Calculated properties

compound  symmetry  functional  Tc (isotropic Migdal–Eliashberg) [K]
AuSbTe  P3m1  isotropic Eliashberg theory in PBEsol  1.8